Calculated properties

[optB88-vdW//rev-vdW-DF2] reaction Mo(CH2CHCH2)Cp(CO)2* → Mo(CH2CHCH2)Cp(CO)* + CO* on Mo(110) precovered with 1.7 (Cp) per nm², 1.75 nm² cell (remark: the same calculation in rev-vdW-DF2 missed its lab check on clean surfaces' barriers; an adsorbed state may be short-lived): reaction barrier measured from the adsorbed reactant = 0.43 eV